First-principles data

| crystal | case | functional | remark | result |
|---|---|---|---|---|
| SiO₂(101) surface (α-cristobalite) bearing 4.9 OH/nm² as single silanols | reaction Ru(chd)(CO)3 → Ru(chd)(CO)2* + CO (neutral ligand's displacement; chd = 1,3-cyclohexadiene), surface cell area 1.63 nm² | RPBE//r2SCAN+rVV10 | not checked against measurements | activation energy from the adsorbed state 1.75 eV; TS energy vs. separated reactants 1.92 eV; reverse barrier from the adsorbed products 0.17 eV; energetic span δE, max(E_j − E_i) with state j after state i, desorption included 1.92 eV |
| (111) surface of silicon with every outermost atom terminated by a single hydrogen atom | etch step (*Si)SiHCl2 + HF(g) + H2O(g) → *SiH + H2O(g) + SiHCl2F(g) (HF breaking the last Si-Si back bond, with H2O as the proton's relay), 1.15 nm² supercell | RPBE//r2SCAN+rVV10 | r2SCAN+rVV10 missed its lab check on barriers; a lower path may exist | activation energy from the adsorbed state 2.35 eV; E_TS (relative to separated reactants) 2.07 eV; reverse barrier from the adsorbed products 3.31 eV |